r²SCAN predicts that the (110) surface of W3GeSi5 (space group I4mm) (9.1 Å film) has an E_surf of 2.28 J/m2. MS-PBEl predicts that the (1 0 0) surface plane of orthorhombic ZnP2 (zinc diphosphide) (space group #33) (film 18.4 angstroms in thickness) has an IP of 5.02 eV.